Calculated properties

MgAs2O6 (space group P-31m), uniaxial strain ∥ [11-20]: -2.4%, transverse dimensions constant by PBEsol → uniaxial stress σ (positive in tension) -8.951 GPa
CdIn2SnO6 (space group R3), uniaxial strain ∥ [1-100]: +3%, transverse dimensions constant by PBEsol → uniaxial stress σ (positive in tension) 7.385 GPa
Ca2AgO6I (space group R3), uniaxial strain ∥ [1-100]: +4.5%, transverse dimensions constant by r2SCAN → uniaxial stress σ (positive in tension) 6.678 GPa